{"compound": "Ca-doped wurtzite ZnO with Ca on 33.3% of cation sites", "system": "cell and ions relaxed to zero stress, single Zn32Ca16O48 SQS cell", "method": "r2SCAN+rVV10", "average Bader charge of Zn [e]": 1.26, "average Bader charge of Ca [e]": 1.53, "average Bader charge of O [e]": -1.35}
{"compound": "In-Ga-Zn oxide (amorphous, 2:1:1 metal atomic ratio)", "system": "O atom (bonded to 3 In and 1 Zn; 3.82 Å from the defect) at an O vacancy (charge +2; the missing O was bonded to 2 In and 2 Zn; nearest metals Zn at 1.8 Å, Zn at 2.1 Å, In at 2.3 Å, In at 2.7 Å and Ga at 3.3 Å)", "method": "r2SCAN", "remark": "not checked against measurements; a learned potential made the glass; includes a lasting rearrangement of the glass; without the cell's charged background, about 0.2 eV higher per unit of positive charge; with the core hole its sign may differ", "initial-state O 1s binding energy relative to the average for oxygen in the defect-free film [eV]": 0.70, "initial-state O 1s core-level binding energy shift relative to the same atom in the defect-free structure [eV]": -0.33}
{"compound": "reaction Nb(CH3NCH2)(N(CH3)2)4* → Nb(N(CH3)2)4* + CH3NCH2* on Si-terminated NbSi2(10-12)", "method": "harmonic transition-state theory on r2SCAN+rVV10//rev-vdW-DF2", "remark": "the same calculation in rev-vdW-DF2 missed its lab check on barriers; the barrier may be far too high, as the path may not begin at the reactant's lowest pose", "log10 k_fwd (s⁻¹) at 200 °C": 6.3, "log10 k_fwd (s⁻¹) at 300 °C": 7.5, "log10 k_fwd (s⁻¹) at 400 °C": 8.3, "log₁₀(k_−1/s⁻¹), reverse step, per site with θ = 1 for each reacting adsorbate, T = 300 °C": -3.9}
{"compound": "dehydrated amorphous SiO2 with 1.4 free OH groups per nm² and strained, exposed Si atoms", "system": "reaction [C6H5N]H* + MoO2Cl2 → [C6H5N]MoO2Cl* + HCl at a full inhibitor layer of aniline (bound by aniline → C6H6N* + H*; 1.4 per nm²), less one molecule per cell,, 1.45 nm² supercell, gas pressure 10 Pa", "method": "transition-state theory on HSE06-D3(BJ)//r2SCAN+rVV10", "remark": "not checked against measurements; its electronic state is in doubt; one patch of a glass that a learned potential made; the slab has a lower form; with estimated vibrations", "log10(net TOF / s⁻¹) at 250 °C, without competing reactions": -6.2, "log10(net TOF / s⁻¹) at 400 °C, without competing reactions": -4.9, "log10(net TOF / s⁻¹) at 550 °C, without competing reactions": -4.0}
{"compound": "amorphous In-Zn-O with In:Zn = 1:3", "system": "In atom (bonded to 6 O; 2.81 Å from the defect) at interstitial H (charge +1; as a hydroxyl; nearest metals Zn at 2.1 Å, Zn at 2.4 Å, In at 2.6 Å, In at 2.7 Å and Zn at 2.7 Å)", "method": "HSE06 on r2SCAN geometries", "remark": "such values missed their lab check, which had only other elements; a learned potential made the glass; includes a lasting rearrangement of the glass", "¹¹⁵In NQCC (C_Q) [MHz]": -219}
{"compound": "In-Ga-Zn oxide (amorphous, 10:1:1 metal atomic ratio)", "system": "In atom (bonded to 4 O; to 5 O without the defect; 3.33 Å from the defect) at interstitial H (charge -1; as a hydroxyl; nearest metals In at 2.6 Å, Ga at 2.7 Å, In at 2.7 Å, In at 3.1 Å and Zn at 3.2 Å)", "method": "r2SCAN", "remark": "not checked against measurements; a learned potential made the glass; metals trap two of the electrons, and in HSE06 such forms are almost never as stable as charge +1; includes a lasting rearrangement of the glass; without the cell's charged background, about 0.2 eV higher per unit of positive charge; with the core hole its sign may differ", "initial-state In 1s binding energy relative to the average for indium in the defect-free film [eV]": 0.26, "initial-state In 1s core-level binding energy shift relative to the same atom in the defect-free structure [eV]": 0.48}
{"compound": "Ga–I pair (neutral atoms, isolated)", "system": "zero of energy at infinitely separated atoms, lowest electronic state obtained", "method": "scalar-relativistic LDA", "remark": "not checked against measurements", "interatomic potential at 1.3 Å [eV]": 46.86, "interatomic potential at 1.4 Å [eV]": 30.20, "interatomic potential at 1.5 Å [eV]": 18.94, "interatomic potential at 1.6 Å [eV]": 11.24, "interatomic potential at 1.8 Å [eV]": 2.311, "interatomic potential at 2 Å [eV]": -1.842}
{"compound": "clean (001) surface of C54-type TiSi2", "system": "MoO2Cl2 adsorbed on a full inhibitor layer of trimethoxy(propyl)silane (bound by Si(nPr)(OMe)3 → SiC5H13O2* + CH3O*; 1.3 per nm²), 1.57 nm² supercell, gas pressure 10 Pa", "method": "transition-state theory on rev-vdW-DF2//r2SCAN+rVV10", "remark": "not checked against measurements; the slab has a lower form; with estimated vibrations", "common logarithm of the fraction of sites occupied by the intact molecule at equilibrium at 400 °C, disregarding reactions": 0.0}
{"compound": "amorphous In-Zn-O with In:Zn = 1:2", "system": "O atom (neighbours Zn at 2.00 Å (which has 4 O), In at 2.05 Å (5 O), In at 2.10 Å (5 O); 2.54 Å from the defect) at an O vacancy holding one H (charge +1; as H on metal; the missing O was bonded to 2 In and 2 Zn; nearest metals Zn at 2.0 Å, Zn at 2.1 Å, In at 2.1 Å, In at 2.4 Å and Zn at 3.4 Å)", "method": "HSE06 ΔSCF on r2SCAN geometries", "remark": "not checked against measurements; a learned potential made the glass; without the cell's charged background, about 0.2 eV higher per unit of positive charge", "ΔEB(O 1s) with respect to the pristine-film O average [eV]": 0.04}
{"compound": "ZrO2 in the polar orthorhombic Pca2_1 structure with Ta replacing 12.5% of the cations and 3.12% of the cation sites left empty for charge compensation", "system": "cell and ions relaxed to zero stress, single Zr27Ta4O64 SQS cell", "method": "r2SCAN+rVV10", "V per cation [Å³]": 33.47, "mean polar shift of the anions from ideal fluorite positions [Å]": 0.288}
{"compound": "Ne–Rh pair (neutral atoms, isolated)", "system": "b = 0 trajectory on the lowest electronic state found, as a function of relative translational energy", "method": "scalar-relativistic ωB97M-V", "remark": "not checked against measurements", "apsis of the collision at 1000 eV [Å]": 0.4816, "apsis of the collision at 3000 eV [Å]": 0.3154}
{"compound": "Si vacancy near the interface of SiO2 on 4H-SiC(11-20)", "system": "in 4H-SiC, 3.8 Å from interface 2, site coordinated by 4 C", "method": "HSE06", "remark": "one site in one model; the defect moves or rebonds away from this site", "net spin magnetic moment in charge state +1 [μ_B]": 1, "shortest distance between C atoms on opposite sides of the vacancy, charge state +1 [Å]": 1.56, "maximum on-site spin moment from Hirshfeld partitioning, on C, charge state +1 [μ_B]": 0.48}